DFT (r2SCAN) predicts that an O atom (of a hydroxyl; neighbours Ga at 1.87 Å (which has 5 O), In at 2.09 Å (6 O); H at 0.995 Å; 1.0 Å from the defect) at an O vacancy holding two H (charge +2; as one H on metal and a hydroxyl; the missing O was bonded to 2 In, 1 Ga and 1 Zn; nearest metals In at 2.0 Å, Zn at 2.1 Å, Ga at 2.3 Å, In at 2.8 Å and Zn at 3.2 Å) in amorphous InGaZnO4 (remark: not checked against measurements; a learned potential made the glass; without the cell's charged background, about 0.2 eV higher per unit of positive charge; with the core hole its sign may differ) has an O 1s XPS binding energy shift (initial-state approximation) referenced to the mean of all O sites in the defect-free film of 0.89 eV and an initial-state O 1s core-level binding energy shift relative to the same atom in the defect-free structure of 1.47 eV.